GaInSe₂Te monolayer of the α-In₂Se₃ structure type, stacked Se-Ga-Te-In-Se upward from the bottom, the polar form is the one with its fourfold metal below, uniform polarization reversal at fixed lattice, starting with the fourfold metal below and sixfold above, s is the path length over all atoms; r2SCAN+rVV10 (remark: not checked against measurements; rough, as the gap is nearly or fully closed); electric potential of the vacuum above relative to the vacuum below at s = 2.45 Å: -0.12 V; electric potential of the vacuum above relative to the vacuum below at s = 2.75 Å: 0.03 V; electric potential of the vacuum above relative to the vacuum below at s = 3.14 Å: 0.28 V; electric potential of the vacuum above relative to the vacuum below at s = 3.49 Å: 0.58 V; electric potential of the vacuum above relative to the vacuum below at s = 3.87 Å: 0.88 V; electric potential of the vacuum above relative to the vacuum below at s = 4.23 Å: 0.99 V